Computed values

monoclinic GaInO$_4$Zn in P2/m, pair made of Hf incorporated on the In sublattice and the Ga vacancy, long-range-ordered alloy
functional: DFT-r2SCAN
remark: the host may rearrange around Hf_In–v_Ga(+1); Hf_In–v_Ga can rearrange into a lower defect
(+1/−1) defect level above the top of the valence band: 0.23 eV